Simulation summary

When the tantalum rhodium silicide TaRhSi [#62] is calculated with PBEsol, the energy of formation is -0.89 eV per atom.
We ran HSE06 on Ca-site Sr (Sr_{Ca}) in calcium copper platinum germanide CaCuPtGe2 [#119] (1/5 substitution) (remark: doubtful: it includes the strain energy of another functional's geometry) and found that its substitution energy is 0.06 eV.
When Ni substituting for Zn in ZnC [P63/mmc] (25% Ni) is calculated with r2SCAN+rVV10, the density of states within about 0.4 eV of the Fermi level is 0.294 states/eV per atom.
We ran r2SCAN on a film, in (010) orientation, of ytterbium palladium silicide YbPd2Si (≈10 Å thick, Pd → Au substitution at the outermost Pd sites) and found that its work function is 4.41 eV.
When Ti-site Zr (Zr_{Ti}) (14-fold site) in intermetallic Ti2Sn [#194] (1/24 substitution) is calculated with PET-OMat-S (machine-learned potential), the substitution energy is -0.25 eV.
We ran HSE12s on Zr-site Hf (Hf_{Zr}) in intermetallic ScZrCoZn [#216] (Hf doping level: 12.5%) and found that its density of states within about 0.4 eV of the Fermi level is 0.500 states/eV per atom, its spin polarisation near the Fermi level is 8.92 %, its net spin moment of the cell is 6.126 μB and its largest spin moment on one atom is 1.985 μB.
When F-site O (O_{F}) (6-fold site) in cesium rubidium titanium fluoride Cs2RbTiF6 [#87] (1/18 substitution) is calculated with r2SCAN (remark: doubtful: the run may have ended in a false, metastable or unconverged electronic or spin state), the density of states within about 0.4 eV of the Fermi level is 0.258 states/eV per atom and the spin polarisation near the Fermi level is 87.32 %.
When TaNb3W4 [Pmmm] is calculated with MACE-MPA-0 (machine-learned potential), the shear modulus (Hill average) is 87.94 GPa, the Young's modulus (Hill average) is 238.6 GPa and the Poisson's ratio (Hill average) is 0.357.
When the lithium beryllium tin germanide Li4Be2SnGe [#115] is calculated with rSCAN (remark: doubtful: it includes the strain energy of another functional's geometry), the energy of mixing from Li2BeSn and Li2BeGe in the F-43m structure is 12.54 meV/atom.
We ran LDA on the (110) face of intermetallic FePdNi4 [#12] (12.8 Å thin film) and found that its density of states within about 0.2 eV of the Fermi level is 1.165 states/eV per atom, its spin polarisation near the Fermi level is -68.44 % and its largest spin moment on one atom is 2.938 μB.
When intermetallic Ta4Nb3WIr2 [#38] is calculated with PBEsol (remark: doubtful: it relaxed to a cell whose proportions differ from the given one's by over 8%), the volume is 16.7 Å³ per atom.
We ran HISS on a film, in (111) orientation, of Pt (slab thickness of about 9 Å) and found that its work function is 5.95 eV.
When a neutral Cd vacancy defect (Vac_{Cd}) (next to 3 S and 1 Se) in Cd5ZnS4Se2 [#25] (24 atoms per supercell, pure elements as reference) is calculated with r2SCAN+D3(BJ), the defect formation energy is 4.34 eV.
We ran RPA@r2SCAN on Fe4S2TeSe [#99] and found that its energy of mixing from Fe2SSe and Fe2STe in the P4mm structure is 1.881 meV/atom.
When a neutral As antisite on the P site (As_{P}) (site 4 of 6) in Ga3AlP3As [#25] (32 atoms/cell) is calculated with HSE06, the calculated widest gap near the Fermi level is 2.088 eV and the calculated gap between filled and empty levels is 2.088 eV.
We ran PBEsol on the (11-20) face of intermetallic Ru2Co3Ni2 [#160] (3.8 Å thin film) and found that its surface energy is 2.84 J/m².